- GeSi5 (I-4m2): GGA-PBEsol GH 60.29 GPa, VRH-averaged elastic modulus E 147.7 GPa, elastic constant C11 177.9 GPa, elastic constant C12 32.19 GPa, elastic constant C13 59.08 GPa